MoO2Cl adsorbed on Mo(111) | detailed balance with unit sticking on optB88-vdW//rev-vdW-DF2 (remark: the same calculation in rev-vdW-DF2 missed its lab check on binding energies) | log10 of the desorption rate constant in s⁻¹ at 200 °C -52.9 | log10 of the desorption rate constant in s⁻¹ at 300 °C -40.3 | log10 of the desorption rate constant in s⁻¹ at 400 °C -31.5